Crystal & Space group & System & Theory & Migration barrier for interstitial Cu [eV] \\
\hline
SrO2 & I4/mmm & ion: Cu, by: interstitial, directions: 1 & r2SCAN (on a learned potential's structures, which DFT didn't relax again where its forces were small, with any size correction from that potential's own relaxations) & 0.10 \\
sodalite-type Mg4P6N12S & - & ion: Cu, by: interstitial, directions: 1 & r2SCAN (on a learned potential's structures, which DFT didn't relax again where its forces were small, with any size correction from that potential's own relaxations) & 1.71 \\
rhombohedral CaAl2O(BO3)2 & R-3c & - & r2SCAN (on a learned potential's structures, which DFT didn't relax again where its forces were small, with any size correction from that potential's own relaxations) & 0.35 \\
cubic Zn4P6ON12 & I-43m & ion: Cu, by: interstitial, directions: 1 & r2SCAN (on a learned potential's structures, which DFT didn't relax again where its forces were small, with any size correction from that potential's own relaxations) & 1.11 \\